Q: What does RPBE give for diffusion of the pair of substitutional Al and a vacancy on Ta sites along the (0001) twin boundary in WC-type TaN (remark: not checked against measurements; not relaxed in its magnetic state)?
A: The migration barrier along the easiest direction, referenced to bulk is 0.09 eV and the migration barrier in the easiest direction minus the bulk's, plus the segregation energy is -1.23 eV.